Computed values

sodium tellurite (P321)
functional: r2SCAN+D3(BJ)
remark: without LO-TO splitting
highest phonon wavenumber at q = 0 (without LO–TO splitting): 775 cm⁻¹